Calculated properties

Q: What does r²SCAN give for orthorhombic Cd7P10 (No. 43)?
A: The shear modulus is 31 GPa and the Young's modulus is 80 GPa.

Q: What does r²SCAN give for BaAgSF (P4/nmm)?
A: The shear modulus is 27 GPa and the Young's modulus is 69 GPa.

Task: estimate the r²SCAN+U+rVV10 result for orthorhombic copper metagermanate.
Answer: shear modulus 35 GPa and Young's modulus 89 GPa

Q: What does r²SCAN+U give for NiHfF6 (R-3)?
A: The shear modulus is 27 GPa and the Young's modulus is 50 GPa.

Task: estimate the GGA-PBEsol result for monoclinic Ag3Pd6Te (No. 11).
Answer: shear modulus 43 GPa and Young's modulus 118 GPa

Q: What does r²SCAN+rVV10 give for monoclinic YCCl (No. 12)?
A: The shear modulus is 19 GPa and the Young's modulus is 49 GPa.

Task: estimate the GGA-PBEsol result for orthorhombic AlIr3Sc2 (No. 65).
Answer: shear modulus 97 GPa and Young's modulus 250 GPa

Task: estimate the r²SCAN result for SnGeS4 (I-4).
Answer: shear modulus 12 GPa and Young's modulus 29 GPa

Task: estimate the r²SCAN result for monoclinic CuPt11Ge24 (No. 10).
Answer: shear modulus 59 GPa and Young's modulus 154 GPa

Q: What does r²SCAN+rVV10 give for tetragonal Cu6CaGe2 (No. 139)?
A: The shear modulus is 43 GPa and the Young's modulus is 115 GPa.

Task: estimate the r²SCAN result for rhombohedral NdKO2 (No. 166).
Answer: shear modulus 46 GPa and Young's modulus 115 GPa

Task: estimate the r²SCAN result for L12 ScPt3 (Pm-3m).
Answer: shear modulus 98 GPa and Young's modulus 255 GPa

Q: What does r²SCAN give for chalcopyrite BeGeAs2?
A: The shear modulus is 58 GPa and the Young's modulus is 140 GPa.

Q: What does r²SCAN give for hexagonal W8Sn5O22 (No. 176)?
A: The shear modulus is 40 GPa and the Young's modulus is 102 GPa.

Task: estimate the r²SCAN+rVV10 result for Ag2Se (Pnma).
Answer: shear modulus 16 GPa and Young's modulus 46 GPa

Q: What does r²SCAN give for Sc4AsS3 (I4/mmm)?
A: The shear modulus is 61 GPa and the Young's modulus is 153 GPa.